Simulation summary

WC predicts that Cu3AuAl4 (#123) (lattice parameters set to Rh3AuAl4 values) has a D(E) averaged from about 0.2 eV below to about 0.2 eV above E_F of 0.293 states/eV per atom.
LDA (VWN)+SOC predicts that 1T-PtSe2 (#164) (shear strain of +0.75% between the [11-20] and [0001] directions) has a D(E) averaged from about 0.2 eV below to about 0.2 eV above E_F of 0.245 states/eV per atom and a mean magnitude of the group velocity on the Fermi surface of 3.659 10⁵ m/s.